DFT results

* ordered Pt<sub>5</sub>Sn<sub>0.5</sub>Ge<sub>0.5</sub> [P-1, no. 2]: MACE-MPA-0 (machine-learned potential) Voigt–Reuss–Hill shear modulus 36.16 GPa, isotropic Young's modulus in the Voigt–Reuss–Hill (VRH) scheme 102.6 GPa, Poisson's ratio from the Hill-averaged bulk and shear moduli 0.419, longitudinal sound velocity v<sub>l</sub> (polycrystalline) 3.742 km/s, speed of sound (shear waves, polycrystal) 1.398 km/s, θ<sub>D</sub> from the mean sound velocity 187.4 K
* Zn2NiSi [P63/mmc]: MACE-MPA-0 (machine-learned potential) Voigt–Reuss–Hill shear modulus 51.63 GPa, isotropic Young's modulus in the Voigt–Reuss–Hill (VRH) scheme 137.0 GPa, second-order elastic constant C<sub>11</sub> 223.6 GPa, second-order elastic constant C<sub>12</sub> 124.6 GPa, second-order elastic constant C<sub>13</sub> 74.06 GPa, second-order elastic constant C<sub>33</sub> 203.1 GPa
* Hg<sub>3</sub>STe<sub>2</sub> [Cc, no. 9]: PET-MAD-S 1.6 (machine-learned potential) Voigt–Reuss–Hill shear modulus 14.03 GPa, isotropic Young's modulus in the Voigt–Reuss–Hill (VRH) scheme 37.99 GPa, highest Gamma-point phonon wavenumber of the calculated cell 243.6 cm-1, Poisson's ratio from the Hill-averaged bulk and shear moduli 0.354, longitudinal sound velocity v<sub>l</sub> (polycrystalline) 2.842 km/s, speed of sound (shear waves, polycrystal) 1.353 km/s
* trigonal Al1 In1 O6 W1 [P312]: SevenNet-0+D3(BJ) (machine-learned potential) Voigt–Reuss–Hill shear modulus 97.15 GPa, isotropic Young's modulus in the Voigt–Reuss–Hill (VRH) scheme 252.7 GPa, highest Gamma-point phonon wavenumber of the calculated cell 814.9 cm-1, E<sub>mix</sub> (ref. Al<sub>2</sub>WO<sub>6</sub> and In<sub>2</sub>WO<sub>6</sub>, both P-31m) 43.32 meV/atom, Poisson's ratio from the Hill-averaged bulk and shear moduli 0.300, longitudinal sound velocity v<sub>l</sub> (polycrystalline) 6.873 km/s
* ZrPd8 [I4/mmm]: PET-OMat-S (machine-learned potential) Voigt–Reuss–Hill shear modulus 55.10 GPa, isotropic Young's modulus in the Voigt–Reuss–Hill (VRH) scheme 148.4 GPa, second-order elastic constant C<sub>11</sub> 256.8 GPa, second-order elastic constant C<sub>12</sub> 87.06 GPa, second-order elastic constant C<sub>13</sub> 141.5 GPa, second-order elastic constant C<sub>33</sub> 195.3 GPa
* Ca2CdI6 [C2/m]: SevenNet-l3i5+D3(BJ) (machine-learned potential) Voigt–Reuss–Hill shear modulus 6.40 GPa, isotropic Young's modulus in the Voigt–Reuss–Hill (VRH) scheme 16.69 GPa, Poisson's ratio from the Hill-averaged bulk and shear moduli 0.304
* BiSAt [P21/m]: rVV10 Voigt–Reuss–Hill shear modulus 6.49 GPa, isotropic Young's modulus in the Voigt–Reuss–Hill (VRH) scheme 17.43 GPa, Poisson's ratio from the Hill-averaged bulk and shear moduli 0.344, longitudinal sound velocity v<sub>l</sub> (polycrystalline) 1.998 km/s, speed of sound (shear waves, polycrystal) 0.975 km/s
* Cs<sub>2</sub>Ag<sub>2</sub>HfSe<sub>2</sub>S<sub>2</sub> [C2, no. 5]: MACE-MPA-0 (machine-learned potential) Voigt–Reuss–Hill shear modulus 12.09 GPa, isotropic Young's modulus in the Voigt–Reuss–Hill (VRH) scheme 30.70 GPa, highest Gamma-point phonon wavenumber of the calculated cell 336.6 cm-1, E<sub>mix</sub> (ref. Cs<sub>2</sub>Ag<sub>2</sub>HfSe<sub>4</sub> and Cs<sub>2</sub>Ag<sub>2</sub>HfS<sub>4</sub>, both C222) -1.829 meV/atom, Poisson's ratio from the Hill-averaged bulk and shear moduli 0.269, longitudinal sound velocity v<sub>l</sub> (polycrystalline) 2.746 km/s